Calculated properties

| Crystal | Symmetry | experiment | Functional | Result |
|---|---|---|---|---|
| PbGeSSe | R3m, No. 160 | - | vdW-DF-cx | formation energy -0.5 eV per atom |
| face-centered cubic Pt | - | bulk modulus 279 GPa | EAM (force field) | bulk modulus K 237 GPa |